DFT results

With PBEsol, we obtain for the (010) surface of ScGaN2 in C2/m (6.2 Å film) (remark: doubtful: the cells may differ in a second way, such as a distortion that only some of them made, so their differences needn't come from the stated change) a surface energy γ of 2.19 J/m2.

With PBEsol, we obtain for Co2PtNi2 in R-3m, no. 166 a volume of 11.7 Å^3/atom.

Calculations on Zn on the Ga site in Fe2CoGaC in P2/m, no. 10 (site fraction 1/6) with r2SCAN yield a DOS within ~0.4 eV of EF of 0.594 states/eV per atom, a spin polarization around the Fermi energy of -41.84 %, a total magnetic moment per cell of 31.98 μB and a maximum local spin moment of 2.212 μB.

Calculations on NiAgIn2 in Imm2, no. 44 with r2SCAN yield a computed VBM–CBM gap of 0.00 eV.